When Li2ScYS4 (C2/m) is calculated with r²SCAN, the ρ_calc is 2.997 g/cc, the mean distance to the closest neighbouring atom is 2.611 Å, the a is 12.40 Å, the b-axis lattice constant is 3.796 Å, the cell parameter along the c axis is 6.598 Å and the ∠(a, c) of the conventional cell is 99.99 °.